Nb(Al) in α-aluminum oxide [R-3c] (defect charge +2, conc. 1E20 cm-3, w/o free-carrier scattering, directional avg.) was studied in HSE06 (partly with r2SCAN force constants) + T-matrix and Boltzmann transport (remark: the same calculation in r2SCAN missed its lab check on dopants that give free carriers; the defect's scattering is probably a little low; may not be converged in the phonon mesh), where its kL (T = 300 K, boundary scattering length 20 nm) equals 10.3 W/(m·K), its kL (T = 300 K, boundary scattering length 100 nm) equals 15.6 W/(m·K) and its kL (T = 300 K, boundary scattering length 1000 nm) equals 22.3 W/(m·K). Be(C) in 4H-silicon carbide [P63mc] (4H crystal with 1E20 cm-3 defects of charge +4, Be shifted off the k-type C site as in a vacancy-interstitial complex, carrier-phonon scattering omitted, orientation-averaged) was studied in HSE06 (partly with r2SCAN force constants) + T-matrix and Boltzmann transport (remark: the same calculation in r2SCAN missed its lab check on dopants that give free carriers; the defect's scattering is probably a little low; from a small supercell, whose images affect the defect strongly), where its kL (T = 300 K, boundary scattering length 20 nm) equals 23.4 W/(m·K), its kL (T = 300 K, boundary scattering length 100 nm) equals 46.9 W/(m·K) and its kL (T = 300 K, boundary scattering length 1000 nm) equals 85.2 W/(m·K). Na(i) in wurtzite aluminum nitride (defect charge +1, conc. 1E20 cm-3, w/o free-carrier scattering, directional avg.) was studied in PBEsol (partly with r2SCAN force constants) + T-matrix and Boltzmann transport (remark: the same calculation in r2SCAN missed its lab check on dopants that give free carriers; the defect's scattering is probably a little low), where its kL (T = 300 K, boundary scattering length 20 nm) equals 27.1 W/(m·K), its kL (T = 300 K, boundary scattering length 100 nm) equals 59.7 W/(m·K) and its kL (T = 300 K, boundary scattering length 1000 nm) equals 118 W/(m·K). Within PBEsol (partly with r2SCAN force constants) + T-matrix and Boltzmann transport, Ni(i) in alpha-gallium nitride (charge state +2, 2 unpaired electrons, free-carrier scattering neglected, defect concentration 1 × 10²⁰ cm⁻³, directionally averaged) (remark: the same calculation in r2SCAN missed its lab check on dopants that give free carriers; the defect's scattering is probably a little low; leaves out scattering by the defect's spin or reorientation) is found to have a kL (T = 300 K, boundary scattering length 20 nm) of 14.2 W/(m·K), a kL (T = 300 K, boundary scattering length 100 nm) of 28.6 W/(m·K) and a kL (T = 300 K, boundary scattering length 1000 nm) of 54.7 W/(m·K). Fe(i) in monoclinic gallium(III) oxide (charge state +1, 3 unpaired electrons, free-carrier scattering neglected, defect concentration 1 × 10²⁰ cm⁻³, directionally averaged) was studied in HSE06 (partly with r2SCAN force constants) + T-matrix and Boltzmann transport (remark: the same calculation in r2SCAN missed its lab check on dopants that give free carriers; the defect's scattering is probably a little low; leaves out scattering by the defect's spin or reorientation; rough, as an atom is too loosely held to be harmonic), where its kL (T = 300 K, boundary scattering length 20 nm) equals 4.82 W/(m·K), its kL (T = 300 K, boundary scattering length 100 nm) equals 7.15 W/(m·K) and its kL (T = 300 K, boundary scattering length 1000 nm) equals 10.2 W/(m·K). Within PBEsol (partly with r2SCAN force constants) + T-matrix and Boltzmann transport, interstitial Fe in C [Fd-3m] (neutral, 2 unpaired electrons) (remark: the same calculation in r2SCAN missed its lab check; leaves out scattering by the defect's spin or reorientation; from a small supercell, whose images affect the defect strongly) is found to have a lattice thermal conductivity κL (300 K, 1e17 defects/cm³) of 2280 W/(m·K), a κ_lat(300 K) at a defect concentration of 1×10¹⁸ cm⁻³ of 2060 W/(m·K), a lattice thermal conductivity at 300 K for a defect concentration of 1 × 10¹⁹ cm⁻³ of 1230 W/(m·K) and a 300 K lattice thermal conductivity at a defect density of 1E20 cm-3 of 410 W/(m·K). Au on Si's site in beta-Si3N4 [P63/m] (charge -3, Au relaxed off the site, no free-carrier scattering, averaged over directions) was studied in r2SCAN + T-matrix and Boltzmann transport (remark: this method missed its lab check on dopants that give free carriers; the defect's scattering is probably a little low; rough, as it's largely extrapolated to long waves; this method makes the pure crystal's conductivity far too high), where its κ_lat(300 K) at a defect concentration of 1×10²¹ cm⁻³ equals 10.9 W/(m·K). Mn on Mg's site in MgO [Fm-3m] (charge +2, 3 unpaired electrons, no free-carrier scattering, 1e20 defects/cm³) was studied in HSE06 (partly with r2SCAN force constants) + T-matrix and Boltzmann transport (remark: the same calculation in r2SCAN missed its lab check on dopants that give free carriers; the defect's scattering is probably a little low; leaves out scattering by the defect's spin or reorientation), where its phonon thermal conductivity at 300 K with defect-induced force-constant changes but no mass difference equals 46.7 W/(m·K). Within r2SCAN + T-matrix and Boltzmann transport, Hf(Ga) in zinc-blende gallium arsenide [F-43m] (1E20 defects/cc, defect charge +1, free-carrier scattering off) (remark: this method missed its lab check on dopants that give free carriers) is found to have a LTC at 300 K with the defect modelled solely by its mass difference ΔM of 27.3 W/(m·K).